Computed values

SiO2 on Si0.75Ge0.25(110) biaxially strained to the Si lattice constant, added P atom (bonded to 3 O at 1.59 to 1.64 Å; 4.3 Å into the amorphous SiO2 from the interface) at a Si dangling bond (backed by three O) with P in place of the Si (charge 0; 4.3 Å into the amorphous SiO2 from the interface) in a stack / PBEsol ΔSCF on HSE06 geometries (remark: atoms' shifts narrowly missed their lab check; one small model of the interface) / P 2p3/2 BE referenced to the Si0.75Ge0.25 VBM (calibrated to a single experimental peak): 133.04 eV
bare Cu(111), P atom (bonded to 3 O and C) of intact adsorbed BuPO3H2, coverage 0.67 per nm² / RPBE ΔSCF on r²SCAN+rVV10 geometries (remark: its lab check passed, but had no case like this) / binding energy of the P 2p3/2 photoemission line (zero at the Fermi level, calibrated using one measured line): 133.70 eV